Simulation summary

TiMoS2Se2 (space group P-6m2), In substituting for Ti, 1 in 4
functional: LDA
DOS within ~0.4 eV of E_F: 0.371 states/eV per atom

orthorhombic ordered SnS1.5Se0.5 (space group Ima2, no. 46), Sb substituting for Sn (next to 5 S and 1 Se), substitution level 1/8
functional: WC
remark: doubtful: it includes the strain energy of another functional's geometry
energy of substitution: 0.90 eV

HfTi3N4 (space group R-3m), C substituting for N (next to 3 Hf and 3 Ti), 1 in 16
functional: PBEsol
DOS within ~0.4 eV of E_F: 0.372 states/eV per atom

4H-Ge (space group P63/mmc, no. 194), (0001)-oriented surface, 6.6 Å slab, dangling bonds saturated with H
functional: PBE
calculated minimum direct band gap: 0.728 eV